First-principles data

| formula | system | functional | remark | result |
|---|---|---|---|---|
| amorphous SiO2 with 4.1 OH/nm² | tricarbonyl(cycloheptatriene)molybdenum adsorbed on a full inhibitor layer of bis(dimethylamino)dimethylsilane (bound by SiMe2(NMe2)2 + H* → SiC4H12N* + C2H7N; 2.1 per nm²), less one molecule per cell,, supercell area of 1.45 nm² | transition-state theory on HSE06-D3(BJ)//r²SCAN+rVV10 | not checked against measurements; one patch of a glass that a learned potential made; the reference layer relaxed to a lower form; the slab has a lower form; with estimated vibrations | Arrhenius E_des for intact molecular desorption at 250 °C 0.75 eV; log10 of the molecular desorption rate constant in s⁻¹ at 150 °C 9.0; log10 of the molecular desorption rate constant in s⁻¹ at 250 °C 10.7; log10 of the molecular desorption rate constant in s⁻¹ at 350 °C 11.9 |
| clean TiN(100) | MoO2Cl2 adsorbed on a full inhibitor layer of hexamethyldisilazane (bound by SiMe3(NHSiMe3) → Si2C6H18N* + ½ H2; 1.7 per nm²), less one molecule per cell,, supercell area of 1.78 nm² | transition-state theory on optB88-vdW//r²SCAN+rVV10 | not checked against measurements; its electronic state is in doubt; with estimated vibrations | Arrhenius E_des for intact molecular desorption at 400 °C 4.51 eV; log10 of the molecular desorption rate constant in s⁻¹ at 250 °C -24.3; log10 of the molecular desorption rate constant in s⁻¹ at 400 °C -14.6; log10 of the molecular desorption rate constant in s⁻¹ at 550 °C -8.5 |